Computed values

According to DFT-r2SCAN, orthorhombic Sr2HfTiO6 in Amm2 (remark: doubtful) has a conduction-band effective mass of 1.77 m₀. At the DFT (LDA) level, trigonal TaMo2CrN4 in P3m1 (at 3 GPa) (remark: doubtful) shows a density of states within about 0.2 eV of the Fermi energy of 0.381 states/eV per atom. At the MACE-MPA-0 (machine-learned potential) level, rhombohedral In3GaAs4 in R3m shows a cell volume per atom of 28 A^3/atom. According to DFT-PBEsol, a nanosheet of HfSn3Se6S2 (-1.5% biaxial strain in its plane) has a ΔE vs. the undeformed cell of 5.139 meV/atom and an average in-plane stress (tensile positive) of -1.283 N/m. According to SevenNet-0 (machine-learned potential), orthorhombic InCuO in Aem2 has a cell volume per atom of 17 A^3/atom. According to WC, cubic K2S in Fm-3m (remark: without LO-TO splitting) has a highest phonon wavenumber at q = 0 (without LO–TO splitting) of 164 cm-1. At the DFT-PBEsol level, orthorhombic RbNaLi2O2 in Pmn2_1 (+1.2% uniaxial strain along [001]) shows a direction-averaged hole mass mh (harmonic mean) of 1.815 m₀, a ΔE vs. the undeformed cell of 0.042 meV/atom and a uniaxial stress (tension positive) of 0.321 GPa. At the PET-MAD-S 1.6 (machine-learned potential) level, trigonal HfTiVN3 in P3m1 (at 8 GPa) shows a cell volume per atom of 10 A^3/atom. At the Stillinger-Weber (force field) level, Cd2HgZnTe4 in P3m1 (P3m1 order with 20% unlike pairs) shows a cell volume per atom of 32 A^3/atom. At the DFT-HSE06 level, monoclinic BiSbTe3 in Cm shows a calculated electronic band gap of 0.4 eV. At the rev-vdW-DF2 level, trigonal Al3B3N5As in P3m1 shows a density of states within about 0.4 eV of the Fermi energy of 0.173 states/eV per atom. According to r²SCAN+D3(BJ)-ATM, triclinic Al2Ga4P3As3 in P1 (-3% uniaxial strain along [010]) has a direction-averaged hole mass mh (harmonic mean) of 0.232 m₀, a ΔE vs. the undeformed cell of 8.328 meV/atom and a uniaxial stress (tension positive) of -4.084 GPa.